First-principles data

DFT-r2SCAN predicts that Sr4Cu3MnO9 in Pm-3n has a maximum local magnetic moment of 2.71 μ_B, a saturation magnetisation μ_0M_s of 0.00 T and a min(E_non-FM) − EFM of -118 meV per magnetic atom.
r2SCAN+rVV10 predicts that uranium niobium antimonide (U3NbSb5) in #193 has a maximum local magnetic moment of 2.55 μ_B, a saturation magnetisation μ_0M_s of 0.17 T, an unsigned degree of spin polarisation at EF of 18 % and a min(E_non-FM) − EFM of -5 meV per magnetic atom.
DFT-r2SCAN predicts that LiAgVO4 in Imma has a maximum local magnetic moment of 0.46 μ_B, a saturation magnetisation μ_0M_s of 0.00 T and a min(E_non-FM) − EFM of -9.2 meV per magnetic atom.
DFT-r2SCAN predicts that calcium yttrium carbide (CaY2C) in #164 (spin polarisation off) has a bulk elastic modulus of 47 GPa.
r2SCANh gives cubic ZnIn2S4 in Fd-3m a formation energy from the elements of -0.86 eV atom⁻¹.
DFT-r2SCAN predicts that In2Ti3TeO12 in Cmm2 has a calculated smallest direct gap of 2.43 eV.
DFT-PBE gives hafnium tantalum carbide (HfTa4C5) in #87 a mean atomic volume of 11.4 Å³/atom.
Measurements on AgInSe2 (I-42d) find a band gap of 1.24 eV (chalcopyrite). DFT-HSE06 predicts that chalcopyrite AgInSe2 has a calculated energy gap of 0.93 eV.